DFT results

BaCuScS3 in Cmcm by r²SCAN+rVV10 => enthalpy of formation -1.92 eV per atom
orthorhombic BaZr2O5 in Pnma, (0 1 1) face by DFT (r2SCAN) => E_surf 0.91 J/m2
Fe3Ir8 in C2/m, (112) surface by DFT (r2SCAN) => WF 4.94 eV
rhombohedral Sc3Zr2C2N2 in R-3m, (0001) face by DFT (r2SCAN) => WF 4.68 eV
monoclinic YV3O9 in C2/c by DFT (r2SCAN) => G 17 GPa, tensile modulus 42 GPa
ZnIn2SnP4 in I-4 by DFT (r2SCAN) => G 39 GPa, tensile modulus 98 GPa
stannite Cu2CdSiTe4 in I-42m by r²SCAN+rVV10 => crystal density 5.86 g/cm^3, atomization energy per atom 3.24 eV per atom; vs observed: density = 5.86 g/cm³ (stannite, 300 K, X-ray)
monoclinic Nb12Fe12GeSi23 in Pm, treated as non-magnetic by DFT (r2SCAN) => computed band-gap energy 0.00 eV
Ce3Cr2N6 in I4/mmm by DFT (r2SCAN) => atomic volume 12.5 Å³ per atom
monoclinic Ce2Ni3Ru3B4 in P2/m by DFT (r2SCAN) => crystal density 9.12 g/cm^3, decomposition energy (negative if stable) 7 meV per atom, atomization energy per atom 6.01 eV per atom, electronic DOS g(EF) 0.45 per eV per atom
orthorhombic LaGeBi in Cmcm, (1 5 1) face by DFT (r2SCAN) => E_surf 0.72 J/m2
LiBaGe2 in Pnma by r²SCAN+rVV10 => computed band-gap energy 0.00 eV